{"compound": "Zn5In2S8", "space_group": "I-4m2", "method": "PET-OMAD-S (machine-learned potential)", "shear modulus (VRH average) [GPa]": 26.90, "VRH Young's modulus [GPa]": 69.60, "second-order elastic constant C11 [GPa]": 100.0, "second-order elastic constant C12 [GPa]": 23.06, "second-order elastic constant C13 [GPa]": 45.35, "second-order elastic constant C33 [GPa]": 78.48}
{"compound": "tetragonal BaSr2SnO", "space_group": "P4/mmm", "method": "DFT (PBEsol)", "shear modulus (VRH average) [GPa]": 33.41, "VRH Young's modulus [GPa]": 80.66, "Γ-point frequency of the computational cell's topmost phonon branch [cm^-1]": 247.3, "energy relative to the composition-weighted average of Ba3SnO and Sr3SnO in their Pm-3m forms [meV per atom]": 21.64, "Poisson's ratio νH in the Hill approximation": 0.207, "longitudinal acoustic velocity (polycrystalline average) [km s⁻¹]": 4.145}
{"compound": "Zr2PdBi3", "space_group": "P-4m2", "method": "PET-MAD-S 1.6 (machine-learned potential)", "shear modulus (VRH average) [GPa]": 28.96, "VRH Young's modulus [GPa]": 77.86, "second-order elastic constant C11 [GPa]": 118.4, "second-order elastic constant C12 [GPa]": 84.60, "second-order elastic constant C13 [GPa]": 52.51, "second-order elastic constant C33 [GPa]": 134.1}
{"compound": "orthorhombic Zn4SSe2Te", "space_group": "Pmm2", "method": "PET-OMAD-S (machine-learned potential)", "shear modulus (VRH average) [GPa]": 27.71, "VRH Young's modulus [GPa]": 72.26, "Poisson's ratio νH in the Hill approximation": 0.304, "longitudinal acoustic velocity (polycrystalline average) [km s⁻¹]": 4.325, "polycrystalline transverse sound velocity [km s⁻¹]": 2.296, "Debye temperature derived from elastic moduli [K]": 269.1}
{"compound": "monoclinic Co2SbAsSe2", "space_group": "P2_1", "method": "DFT (PBEsol)", "shear modulus (VRH average) [GPa]": 91.25, "VRH Young's modulus [GPa]": 222.7, "Poisson's ratio νH in the Hill approximation": 0.221, "longitudinal acoustic velocity (polycrystalline average) [km s⁻¹]": 5.640, "polycrystalline transverse sound velocity [km s⁻¹]": 3.377}
{"compound": "CaAlLaAg", "space_group": "P4mm", "method": "DFT (PBEsol)", "shear modulus (VRH average) [GPa]": 21.41, "VRH Young's modulus [GPa]": 55.79, "second-order elastic constant C11 [GPa]": 63.51, "second-order elastic constant C12 [GPa]": 33.98, "second-order elastic constant C13 [GPa]": 42.72, "second-order elastic constant C33 [GPa]": 59.27}
{"compound": "TaW3", "space_group": "Immm", "method": "EAM (force field)", "shear modulus (VRH average) [GPa]": 130.2, "VRH Young's modulus [GPa]": 337.2, "Poisson's ratio νH in the Hill approximation": 0.295, "longitudinal acoustic velocity (polycrystalline average) [km s⁻¹]": 4.898, "polycrystalline transverse sound velocity [km s⁻¹]": 2.642, "Debye temperature derived from elastic moduli [K]": 346.3}
{"compound": "tetragonal CuAl3P2Te2", "space_group": "P-4m2", "method": "DFT (PBEsol)", "shear modulus (VRH average) [GPa]": 32.77, "VRH Young's modulus [GPa]": 85.28, "second-order elastic constant C11 [GPa]": 124.4, "second-order elastic constant C12 [GPa]": 35.72, "second-order elastic constant C13 [GPa]": 56.33}
{"compound": "orthorhombic HfPtSi", "space_group": "Pnma", "method": "r2SCAN meta-GGA", "shear modulus (VRH average) [GPa]": 111.3, "VRH Young's modulus [GPa]": 283.5, "Poisson's ratio νH in the Hill approximation": 0.273, "longitudinal acoustic velocity (polycrystalline average) [km s⁻¹]": 5.061, "polycrystalline transverse sound velocity [km s⁻¹]": 2.827, "Debye temperature derived from elastic moduli [K]": 372.1}
{"compound": "orthorhombic Hg3Zn2Se5", "space_group": "Imm2", "method": "PET-MAD-S 1.6 (machine-learned potential)", "shear modulus (VRH average) [GPa]": 18.84, "VRH Young's modulus [GPa]": 50.41, "Poisson's ratio νH in the Hill approximation": 0.338, "longitudinal acoustic velocity (polycrystalline average) [km s⁻¹]": 3.311, "polycrystalline transverse sound velocity [km s⁻¹]": 1.639, "Debye temperature derived from elastic moduli [K]": 183.3}
{"compound": "cubic CaMgIn2", "space_group": "Fm-3m", "method": "DFT-LDA", "shear modulus (VRH average) [GPa]": 21.39, "VRH Young's modulus [GPa]": 55.67, "second-order elastic constant C11 [GPa]": 65.84, "second-order elastic constant C12 [GPa]": 37.13, "second-order elastic constant C44 [GPa]": 27.95, "Poisson's ratio νH in the Hill approximation": 0.301}
{"compound": "triclinic Ba5Ca3Cd2", "space_group": "P1", "method": "MACE-MPA-0 (machine-learned potential)", "shear modulus (VRH average) [GPa]": 6.82, "VRH Young's modulus [GPa]": 17.47, "Γ-point frequency of the computational cell's topmost phonon branch [cm^-1]": 111.8, "energy relative to the composition-weighted average of Ca4Cd and Ba4Cd in their I4/m forms [meV per atom]": 25.75, "Poisson's ratio νH in the Hill approximation": 0.280, "longitudinal acoustic velocity (polycrystalline average) [km s⁻¹]": 2.463}
{"compound": "trigonal W2Cu", "space_group": "P-3m1", "method": "EAM (force field)", "shear modulus (VRH average) [GPa]": 96.65, "VRH Young's modulus [GPa]": 252.8, "second-order elastic constant C11 [GPa]": 349.4, "second-order elastic constant C12 [GPa]": 147.9, "second-order elastic constant C13 [GPa]": 144.9, "second-order elastic constant C33 [GPa]": 399.8}
{"compound": "monoclinic LiAg2Sc3O6", "space_group": "C2/m", "method": "MACE-MPA-0 (machine-learned potential)", "shear modulus (VRH average) [GPa]": 28.81, "VRH Young's modulus [GPa]": 79.64, "Poisson's ratio νH in the Hill approximation": 0.382, "longitudinal acoustic velocity (polycrystalline average) [km s⁻¹]": 5.803, "polycrystalline transverse sound velocity [km s⁻¹]": 2.533, "Debye temperature derived from elastic moduli [K]": 353.5}
{"compound": "tetragonal HfCr2N", "space_group": "P4/nmm", "method": "MACE-MPA-0 (machine-learned potential)", "shear modulus (VRH average) [GPa]": 96.55, "VRH Young's modulus [GPa]": 255.7, "second-order elastic constant C11 [GPa]": 417.6, "second-order elastic constant C12 [GPa]": 162.7, "second-order elastic constant C13 [GPa]": 143.5, "second-order elastic constant C33 [GPa]": 444.6}
{"compound": "V3Nb3Pt2", "space_group": "R32", "method": "DFT (PBEsol)", "shear modulus (VRH average) [GPa]": 92.77, "VRH Young's modulus [GPa]": 244.9, "second-order elastic constant C11 [GPa]": 346.1, "second-order elastic constant C12 [GPa]": 158.7, "second-order elastic constant C13 [GPa]": 178.8, "second-order elastic constant C33 [GPa]": 317.6}
{"compound": "hexagonal Y3PdAl3Si2", "space_group": "P-62m", "method": "PET-OMat-S (machine-learned potential)", "shear modulus (VRH average) [GPa]": 62.16, "VRH Young's modulus [GPa]": 152.5, "second-order elastic constant C11 [GPa]": 157.3, "second-order elastic constant C12 [GPa]": 56.34, "second-order elastic constant C13 [GPa]": 58.13, "second-order elastic constant C33 [GPa]": 178.8}
{"compound": "Y4Sc2WO12", "space_group": "P1", "method": "HISS", "shear modulus (VRH average) [GPa]": 77.07, "VRH Young's modulus [GPa]": 200.0, "Γ-point frequency of the computational cell's topmost phonon branch [cm^-1]": 864.9, "energy relative to the composition-weighted average of Sc6WO12 and Y6WO12 in their R-3 forms [meV per atom]": 11.96, "Poisson's ratio νH in the Hill approximation": 0.297, "longitudinal acoustic velocity (polycrystalline average) [km s⁻¹]": 6.870}
{"compound": "tetragonal Ga2SnS", "space_group": "I-42d", "method": "PET-MAD-S 1.6 (machine-learned potential)", "shear modulus (VRH average) [GPa]": 21.63, "VRH Young's modulus [GPa]": 56.22, "second-order elastic constant C11 [GPa]": 62.88, "second-order elastic constant C12 [GPa]": 41.64, "second-order elastic constant C13 [GPa]": 34.19, "second-order elastic constant C33 [GPa]": 75.44}
{"compound": "triclinic Ba4Sn2SeS7", "space_group": "P1", "method": "DFT (PBEsol)", "shear modulus (VRH average) [GPa]": 14.82, "VRH Young's modulus [GPa]": 37.62, "Poisson's ratio νH in the Hill approximation": 0.269, "longitudinal acoustic velocity (polycrystalline average) [km s⁻¹]": 3.262, "polycrystalline transverse sound velocity [km s⁻¹]": 1.834, "Debye temperature derived from elastic moduli [K]": 197.0}
{"compound": "orthorhombic Cd5SeTe4", "space_group": "Imm2", "method": "PET-OMat-S (machine-learned potential)", "shear modulus (VRH average) [GPa]": 13.87, "VRH Young's modulus [GPa]": 36.85, "Poisson's ratio νH in the Hill approximation": 0.328, "longitudinal acoustic velocity (polycrystalline average) [km s⁻¹]": 3.152, "polycrystalline transverse sound velocity [km s⁻¹]": 1.593, "Debye temperature derived from elastic moduli [K]": 162.6}
{"compound": "MoNb4N5", "space_group": "P-6m2", "method": "PET-MAD-S 1.6 (machine-learned potential)", "shear modulus (VRH average) [GPa]": 175.2, "VRH Young's modulus [GPa]": 427.7, "second-order elastic constant C11 [GPa]": 468.1, "second-order elastic constant C12 [GPa]": 151.2, "second-order elastic constant C13 [GPa]": 112.1, "second-order elastic constant C33 [GPa]": 614.7}
{"compound": "rhombohedral CdAl4As4S", "space_group": "R3m", "method": "SevenNet-l3i5 (machine-learned potential)", "shear modulus (VRH average) [GPa]": 27.29, "VRH Young's modulus [GPa]": 71.41, "second-order elastic constant C11 [GPa]": 103.0, "second-order elastic constant C12 [GPa]": 43.05, "second-order elastic constant C13 [GPa]": 38.55, "second-order elastic constant C33 [GPa]": 112.8}
{"compound": "rhombohedral Ca2AuO2Br", "space_group": "R-3m", "method": "MACE-MPA-0 (machine-learned potential)", "shear modulus (VRH average) [GPa]": 22.24, "VRH Young's modulus [GPa]": 59.09, "second-order elastic constant C11 [GPa]": 93.54, "second-order elastic constant C12 [GPa]": 48.19, "second-order elastic constant C13 [GPa]": 31.60, "second-order elastic constant C33 [GPa]": 107.1}
{"compound": "Ge3Se2Te", "space_group": "C2/c", "method": "DFT (PBEsol)", "shear modulus (VRH average) [GPa]": 44.52, "VRH Young's modulus [GPa]": 107.6, "Poisson's ratio νH in the Hill approximation": 0.208, "longitudinal acoustic velocity (polycrystalline average) [km s⁻¹]": 4.457, "polycrystalline transverse sound velocity [km s⁻¹]": 2.706, "Debye temperature derived from elastic moduli [K]": 313.4}
{"compound": "CrFe4Pd", "space_group": "F-43m", "method": "MACE-MPA-0 (machine-learned potential)", "shear modulus (VRH average) [GPa]": 93.83, "VRH Young's modulus [GPa]": 242.7, "second-order elastic constant C11 [GPa]": 294.9, "second-order elastic constant C12 [GPa]": 146.5, "second-order elastic constant C44 [GPa]": 109.8, "Poisson's ratio νH in the Hill approximation": 0.293}
{"compound": "rhombohedral Zr2VTa", "space_group": "R-3m", "method": "SevenNet-l3i5 (machine-learned potential)", "remark": "not the ground state", "shear modulus (VRH average) [GPa]": 20.10, "VRH Young's modulus [GPa]": 57.36, "Γ-point frequency of the computational cell's topmost phonon branch [cm^-1]": 169.8, "Poisson's ratio νH in the Hill approximation": 0.427, "longitudinal acoustic velocity (polycrystalline average) [km s⁻¹]": 4.227, "polycrystalline transverse sound velocity [km s⁻¹]": 1.510}
{"compound": "CdSiPAs", "space_group": "I212121", "method": "DFT (PBEsol)", "shear modulus (VRH average) [GPa]": 35.83, "VRH Young's modulus [GPa]": 92.65, "Poisson's ratio νH in the Hill approximation": 0.293, "longitudinal acoustic velocity (polycrystalline average) [km s⁻¹]": 5.165, "polycrystalline transverse sound velocity [km s⁻¹]": 2.795}
{"compound": "tetragonal La2Co2SnSi", "space_group": "P4mm", "method": "MACE-MPA-0 (machine-learned potential)", "shear modulus (VRH average) [GPa]": 29.36, "VRH Young's modulus [GPa]": 75.28, "second-order elastic constant C11 [GPa]": 114.5, "second-order elastic constant C12 [GPa]": 36.63, "second-order elastic constant C13 [GPa]": 35.85, "second-order elastic constant C33 [GPa]": 79.85}
{"compound": "orthorhombic Na3Li3TePo2", "space_group": "Imm2", "method": "DFT (PBEsol)", "shear modulus (VRH average) [GPa]": 9.59, "VRH Young's modulus [GPa]": 25.01, "Γ-point frequency of the computational cell's topmost phonon branch [cm^-1]": 259.0, "energy relative to the composition-weighted average of Na6TePo2 and Li6TePo2 in their Immm forms [meV per atom]": 45.03, "Poisson's ratio νH in the Hill approximation": 0.304, "longitudinal acoustic velocity (polycrystalline average) [km s⁻¹]": 2.896}
{"compound": "cubic Sr2AuAs", "space_group": "Fm-3m", "method": "PET-OMAD-S (machine-learned potential)", "shear modulus (VRH average) [GPa]": 27.57, "VRH Young's modulus [GPa]": 68.76, "second-order elastic constant C11 [GPa]": 97.92, "second-order elastic constant C12 [GPa]": 18.99, "second-order elastic constant C44 [GPa]": 21.61, "Poisson's ratio νH in the Hill approximation": 0.247}
{"compound": "Y3PS2", "space_group": "P-3m1", "method": "PET-OMat-S (machine-learned potential)", "shear modulus (VRH average) [GPa]": 47.67, "VRH Young's modulus [GPa]": 121.1, "second-order elastic constant C11 [GPa]": 149.7, "second-order elastic constant C12 [GPa]": 47.35, "second-order elastic constant C13 [GPa]": 67.35, "second-order elastic constant C33 [GPa]": 125.7}